Computed values

| Formula | Symmetry | System | Theory | Formation energy (charge -1, Fermi level at VBM) [eV] |
|---|---|---|---|---|
| kesterite Cu2ZnSnSe4 | I-4 | F on Se's site, in the growth that favours it most | r²SCAN with HSE06 band edges | 2.06 |